Calculated properties

LDA gives Au2P3TeI2 (Pm, #6) (remark: doubtful: it includes the strain energy of another functional's geometry) an excess enthalpy over a mechanical mixture of Pmma AuTe2I and Pmma AuP2I of 39.11 meV/atom.
PBEsol gives Au2PTe3I2 (Pm) (remark: doubtful: the cell and its end members may not have kept one structure) an excess enthalpy over a mechanical mixture of Pmma AuTe2I and Pmma AuP2I of 15.07 meV/atom.
PET-OMat-S (machine-learned potential) predicts that AuPTeI (Pmc21, #26) (remark: doubtful: the cell and its end members may not have kept one structure) has an excess enthalpy over a mechanical mixture of Pmma AuTe2I and Pmma AuP2I of 26.26 meV/atom.